Computed values

Task: estimate the PET-OMAD-S (machine-learned potential) result for CaZnV2O7 (C2).
Answer: arithmetic mean of the Voigt and Reuss shear moduli 26.38 GPa, E_VRH 71.98 GPa, ν_VRH 0.364, v_L (polycrystal) 5.789 km s⁻¹, v_t (polycrystal) 2.675 km s⁻¹ and Θ_D (elastic) 380.8 K

Q: What does PET-OMat-S (machine-learned potential) give for Zr2IrAu (Pmc21)?
A: The enthalpy of formation is -0.76 eV/atom.

Q: What does PBEsol+D3 give for HgBe4S5 (I-4)?
A: The V/N is 15.7 Å3/atom.

Task: estimate the DFT-r2SCAN result for tetragonal La2CoO4 (I4/mmm) (remark: doubtful).
Answer: electronic DOS in a window of about ±0.2 eV centered on the Fermi energy 0.112 states/eV per atom, spin polarization near the Fermi level -33.85 % and largest atomic spin magnetic moment 2.322 μ_B
In the lab, La2CoO4 (phase not stated) shows an ordered moment of 2.9 μB (single crystal, for Co, same in both magnetic phases, not corrected for zero-point reduction, neutron diffraction).